Simulation summary

## paraguanajuatite (Bi2Se3), C substituting for Se (CSe), substitutional on Wyckoff letter c (multiplicity 6), bismuth coordination number 3, mean neighbour distance 2.85 Å
r2SCAN+rVV10 results
remark: this charge state isn't settled
distance from the C atom to its nearest neighbour, Se (charge +6): 1.84 Å
displacement of the C atom from the lattice site (charge +6): 3.26 Å
distance from the C atom to its nearest neighbour, Se (charge +5): 1.86 Å
displacement of the C atom from the lattice site (charge +5): 2.55 Å
distance from the C atom to its nearest neighbour, Se (charge +4): 1.86 Å
displacement of the C atom from the lattice site (charge +4): 2.57 Å

## Mg1 Se4 Zn3 (P-43m), C substituting for Zn (CZn), chemically ordered alloy
HSE06 results
distance from the C atom to its nearest neighbour, Se (charge -3): 1.88 Å
displacement of the C atom from the lattice site (charge -3): 2.40 Å